Simulation summary

β-Si3N4(0001) with 6.0 OH and 6.0 NH per nm², after replacing 6.0 OH per nm² by Br (1.50 nm² cell) was studied in r2SCAN+rVV10 (remark: from a provisional projection; the starting surface has a lower form), where its ICOHP(Br-Si), mean for added Br bonded to 1 Si equals -6.61 eV and its mean ICOBI per Br–Si bond, added Br with 1 Si neighbours equals 0.87.